Simulation summary

SrLaNb2O6 (Fm-3m) was studied in r2SCAN, where its √⟨v_F²⟩ equals 5.56 10⁵ m/s. BaMgGa (P4/nmm) was studied in r2SCAN, where its √⟨v_F²⟩ equals 4.24 10⁵ m/s and its ωp,mid/ωp,min equals 4.2. ScFeAl5 (P4/mmm) was studied in r2SCAN, where its √⟨v_F²⟩ equals 3.61 10⁵ m/s. MnPd3N (Pm-3m) was studied in r2SCAN, where its √⟨v_F²⟩ equals 4.00 10⁵ m/s and its difference in squared plasma frequency (majority spin minus minority spin) equals 0.0 eV². Within r2SCAN, Nb2BN (Cmcm) is found to have a √⟨v_F²⟩ of 5.84 10⁵ m/s and an anisotropy ratio of the plasma frequency (max/min) of 1.82. Ca3La2Zn5Se4 (R-3m) was studied in r2SCAN, where its √⟨v_F²⟩ equals 2.77 10⁵ m/s and its ωp,mid/ωp,min equals 6.8. Chevrel-phase YMo6S8 was studied in r2SCAN, where its √⟨v_F²⟩ equals 2.06 10⁵ m/s and its anisotropy ratio of the plasma frequency (max/min) equals 2.03. LaFeGe3 (I4mm) was studied in r2SCAN, where its √⟨v_F²⟩ equals 5.00 10⁵ m/s.